First-principles data

Calculations on the point defect N$_\text{O}$ in B1 MgO (charge 0, spin 1/2, about D3d symmetry) with PBEsol on HSE06 geometries yield a N↑ − N↓ summed over all Mg atoms of 0.06 electrons, a N↑ − N↓ summed over all N atoms of 0.69 electrons and a N↑ − N↓ summed over all O atoms of 0.24 electrons.